Simulation summary

formula, symmetry, case, method, remark, result
Al2SnO5, "Pnnm, no. 58", -, r2SCAN+rVV10, -, net magnetic moment μ 0.00 Bohr magnetons per atom
β-KSiH3, Pnma, compare: mixture, BEEF-vdW against the same mixture relaxed again, relaxed again to a volume 9% larger than its try's, E(compound) − E(competing-phase mixture) in BEEF-vdW 15 meV per atom
Mn2Pt3S6, R-3m, -, r2SCAN meta-GGA, -, cell volume per atom 21.8 Å³/atom
TiTcO4, "P-42_1m, no. 113", -, HSE06 hybrid DFT, -, calculated bandgap 2.16 eV
Rh2OS2, "Pbcn, no. 60", -, r2SCAN+rVV10, -, heat of formation -0.74 eV per atom
VSeF2, "P1, no. 1", -, r2SCAN+U+rVV10, -, calculated density 4.26 g/cm³; energy relative to competing phases 69 meV per atom; density of states at the Fermi energy 0.05 per eV per atom
ordered Ga0.8Al0.2As, "R3m, no. 160", -, r2SCAN meta-GGA, -, cell volume per atom 22.8 Å³/atom
Ti5As2, "Pmc2_1, no. 26", -, r2SCAN+rVV10, -, heat of formation -0.84 eV per atom
TiV3O8, P1, -, r2SCAN+U, -, calculated direct band gap 0.87 eV
TcMn6Os (20-21), "P-6m2, no. 187", no spin, DFT (PBEsol), -, surface formation energy 3.42 J m-2
VCo3Pd2, C2/m, "double counting: fixed, bands: pbesol, kelvin: 600", PBEsol+DMFT at 600 K with a fixed double counting, -, magnetic-ion contribution to the states at the poorer edge of the DMFT gap (0 if there is no gap or a wide band sets it) 0.00 %
ZnSn2Sb2, "I4_1/amd, no. 141", -, HSE06+D3, -, calculated bandgap 0.00 eV